Simulation summary

| compound | space group | system | method | remark | enthalpy of formation [eV/atom] | experiment |
|---|---|---|---|---|---|---|
| trigonal iron thiogallate | - | spins ferromagnetic | SOGGA11 | doubtful: it includes the strain energy of another functional's geometry | -0.4 | - |
| Ti$_{2}$Si$_{3}$ | P-4c2, #116 | - | SCAN+rVV10 | doubtful: it includes the strain energy of another functional's geometry | -0.2 | - |
| Sr$_{2}$CdH$_{6}$ | I4/mmm, #139 | - | SCAN+rVV10 | - | -0.4 | - |
| Zr$_{5}$Ni$_{2}$Au | P-4m2, #115 | - | HSE06 | doubtful: it includes the strain energy of another functional's geometry | -0.1 | - |
| Fe$_{5}$Ga$_{3}$ | Cmmm, #65 | - | rMS-RPBEl | doubtful: it includes the strain energy of another functional's geometry | -0.1 | - |
| C$_{6}$H$_{8}$FNO$_{2}$ | P4$_{1}$, #76 | - | SevenNet-0+D3(BJ) (machine-learned potential) | - | -0.3 | - |
| Mo$_{2}$N (dimolybdenum nitride) | P4$_{2}$/mnm, #136 | - | RPA@r2SCAN | - | -0.2 | Mo2N (phase not stated): formation enthalpy = -19.5 kcal/mol (298 K) |
| MgLaIrGe$_{2}$ | F222, #22 | F222 order | HSE06 | doubtful: it includes the strain energy of another functional's geometry | -0.7 | - |
| Hg$_{6}$STe$_{5}$ | P3m1, #156 | - | PBEsol | - | -0.1 | - |
| Heusler ZrPd$_{2}$In | - | - | WC | - | -0.7 | - |
| HfPt$_{2}$ | I4/mmm, #139 | - | LAK | - | -1.2 | - |
| Ca$_{2}$Hg$_{3}$Cu$_{2}$ | C2/m, #12 | - | PET-OMat-S (machine-learned potential) | - | -0.3 | - |
| Ga$_{5}$NPAs$_{3}$ | P1, #1 | P1 order with 40% unlike pairs | HSE06 | - | -0.4 | - |
| BaMg2LaFe | Imma | C2/m order | r2SCAN | - | 0.2 | - |
| Bi2GeN | P63/mmc | - | OFR2 | - | 0.6 | - |
| CrIr$_{2}$ | Cm, #8 | - | MACE-MPA-0 (machine-learned potential) | - | -0.2 | - |